Task: estimate the rVV10 result for Zr3TiTe8 in R-3m.
Answer: VRH shear modulus G 11.33 GPa, VRH-averaged elastic modulus E 29.96 GPa, C11 65.56 GPa, C12 17.12 GPa, C13 14.48 GPa and C33 38.06 GPa

Q: What does PET-MAD-S 1.6+D3(BJ) (machine-learned potential) give for Hf2SnSe6 in P-3m1 (+1.5% biaxial strain in the (0001) plane, other dimensions held)?
A: The lowest ω_opt(Γ) (< 0 if imaginary) is 16.86 cm⁻¹.